Q: What does r2SCAN give for W2Cu (P63/mmc) (on the lattice of V2Cu)?
A: The avg. NN distance r_NN is 2.454 angstrom and the W-site bond distance averaged over the first neighbor shell is 2.755 angstrom.

Task: estimate the PBEsol result for Ti2FePd9 (P4/mmm) (+4.5% shear strain between [001] and [100]).
Answer: avg. NN distance r_NN 2.658 angstrom, shortest Pd nearest-neighbour distance 2.642 angstrom and maximum distance from Pd to its first-shell neighbors 2.824 angstrom

Q: What does r2SCAN give for In4Al3Sb4As3 (Imm2) (on the lattice of Ga4Al3Sb4As3)?
A: The avg. NN distance r_NN is 2.550 angstrom and the mean In-site bond distance (CN = 4) is 2.606 angstrom.

Q: What does r²SCAN+D3(BJ) give for indium monotelluride (C2/m)?
A: The avg. NN distance r_NN is 2.812 angstrom, the lattice parameter a is 18.40 angstrom, the unit cell dimension b is 4.323 angstrom, the lattice parameter c is 11.00 angstrom, the β (conventional cell) is 101.8 degrees and the mean In-site bond distance (CN = 4) is 2.837 angstrom.